Calculated properties

Formula; Symmetry; System; Method; Surface energy [J/m2]
Mn2FeCo; R3m; (11-20) surface, film thickness 4.9 Å; MEAM (force field); 1.8
TaNbN; P-3m1; (10-10) surface, film thickness 10.7 Å; MACE-MPA-0 (machine-learned potential); 2.4